Simulation summary

1. strontium copper oxide (Sr2CuO4) (I4/mmm): DFT-HSE06 lowest optical phonon at the zone centre (negative if imaginary) 121.5 cm⁻¹
2. calcium lutetium oxide (Ca3Lu4O9) (R32): MACE-MPA-0+D3(BJ) (machine-learned potential) lowest optical phonon at the zone centre (negative if imaginary) -105.1 cm⁻¹
3. Pb2CdSSe2 (Imm2): DFT-r2SCAN lowest optical phonon at the zone centre (negative if imaginary) -31.06 cm⁻¹
4. intermetallic CaAl2La (Fm-3m): BLYP lowest optical phonon at the zone centre (negative if imaginary) 132.6 cm⁻¹
5. CaO (quicklime) (P6_3/mmc): DFT-r2SCAN lowest optical phonon at the zone centre (negative if imaginary) 183.7 cm⁻¹
6. aluminum hafnium nitride (AlHf4N4) (I4/m), at 4 GPa: DFT-PBEsol lowest optical phonon at the zone centre (negative if imaginary) 132.7 cm⁻¹
7. CdHg5S4Te2 (P3m1): PET-MAD-S 1.6+D3(BJ) (machine-learned potential) lowest optical phonon at the zone centre (negative if imaginary) 14.95 cm⁻¹
8. barium zirconium lead oxide (Ba4Zr3PbO12) (Im-3m), +1.6% uniaxial strain along [111], other dimensions held: DFT-r2SCAN lowest optical phonon at the zone centre (negative if imaginary) 57.38 cm⁻¹
9. MgCdHgZnSe4 (Pm): DFT-PBEsol lowest optical phonon at the zone centre (negative if imaginary) 27.76 cm⁻¹
10. MoN (molybdenum mononitride) (P6_3/mmc): MACE-MPA-0 (machine-learned potential) lowest optical phonon at the zone centre (negative if imaginary) 105.3 cm⁻¹
11. FrKI2 (R-3m), +3% biaxial strain in the (0001) plane, other dimensions held: DFT-r2SCAN lowest optical phonon at the zone centre (negative if imaginary) 41.23 cm⁻¹, mean electronic relative permittivity 2.646, long-wavelength refractive index (mean over directions) 1.627, birefringence (extraordinary less ordinary index) 0.009
12. intermetallic WCuAl4 (I4/mmm): DFT-PBEsol lowest optical phonon at the zone centre (negative if imaginary) 49.55 cm⁻¹, resistivity from phonons at 300 K (in the basal plane) 10.23 μΩ cm, resistivity from phonons at 300 K (along c) 9.713 μΩ cm, electron-phonon coupling constant λ 0.165, electrons' mean free path at 300 K 25.54 nm
13. InGa6As5Sb2 (Imm2), +2% biaxial strain in the (001) plane: DFT-PBEsol lowest optical phonon at the zone centre (negative if imaginary) 34.47 cm⁻¹
14. lanthanum nickel palladium arsenide (LaNiPdAs2) (I-4m2), +1.5% biaxial strain in the (110) plane, other dimensions held: DFT-HSE06 lowest optical phonon at the zone centre (negative if imaginary) 33.30 cm⁻¹
15. Cu2SiS2Te (Imm2): DFT-r2SCAN lowest optical phonon at the zone centre (negative if imaginary) 70.63 cm⁻¹
16. Ga2SeS (R3m), -1% uniaxial strain along [1-100]: r2SCAN+D3(BJ) lowest optical phonon at the zone centre (negative if imaginary) 19.72 cm⁻¹
17. intermetallic LaLu2In (P4/mmm): DFT-PBEsol lowest optical phonon at the zone centre (negative if imaginary) 70.11 cm⁻¹
18. gold bismuth sulfide (AuBiS2) (R-3m): DFT-PBEsol lowest optical phonon at the zone centre (negative if imaginary) 42.89 cm⁻¹, mean electronic relative permittivity 9.936, long-wavelength refractive index (mean over directions) 3.152
19. Y4BiP2Se (P2/m): MACE-MPA-0 (machine-learned potential) lowest optical phonon at the zone centre (negative if imaginary) 72.01 cm⁻¹
20. SrLaAg2Ga2 (P-3m1): DFT-r2SCAN lowest optical phonon at the zone centre (negative if imaginary) 68.34 cm⁻¹
21. B2 CoFe, -1% biaxial strain in the (111) plane: PET-OMat-S (machine-learned potential) lowest optical phonon at the zone centre (negative if imaginary) 236.3 cm⁻¹
22. copper mercury titanium selenide (Cu2HgTiSe4) (I-42m): PET-OMat-S (machine-learned potential) lowest optical phonon at the zone centre (negative if imaginary) 37.94 cm⁻¹
23. sodium lithium indium iodide (Na2LiInI4) (I4/mmm): HISS+SOC lowest optical phonon at the zone centre (negative if imaginary) -111.0 cm⁻¹
24. B4N2PAs (P3m1), +2.25% shear strain between [11-20] and [0001]: GFN1-xTB (tight binding) lowest optical phonon at the zone centre (negative if imaginary) 126.0 cm⁻¹
25. Rb2LaBiTe4 (P2/m): DFT-PBEsol lowest optical phonon at the zone centre (negative if imaginary) 31.04 cm⁻¹, mean electronic relative permittivity 8.180, long-wavelength refractive index (mean over directions) 2.860
26. AgCuHgSiS4 (I-4): DFT-PBEsol lowest optical phonon at the zone centre (negative if imaginary) 32.92 cm⁻¹
27. intermetallic Mn2CoSn (F-43m), -1% biaxial strain in the (111) plane: DFT-PBEsol (remark: doubtful) lowest optical phonon at the zone centre (negative if imaginary) 191.1 cm⁻¹
28. zirconium platinum sulfide (Zr2PtS6) (P-3m1): r2SCAN+D3(BJ) lowest optical phonon at the zone centre (negative if imaginary) 27.04 cm⁻¹
29. intermetallic Ta2WCo (Fm-3m): DFT-PBEsol lowest optical phonon at the zone centre (negative if imaginary) 153.7 cm⁻¹
30. rhombohedral nickel carbide, +2% uniaxial strain along [11-20]: DFT-PBEsol lowest optical phonon at the zone centre (negative if imaginary) 130.9 cm⁻¹
31. SnSi3CGe3 (Amm2): DFT (LDA) lowest optical phonon at the zone centre (negative if imaginary) 60.06 cm⁻¹
32. intermetallic TaMo8 (I4/mmm), at 4.5 GPa: MACE-MPA-0 (machine-learned potential) lowest optical phonon at the zone centre (negative if imaginary) 131.3 cm⁻¹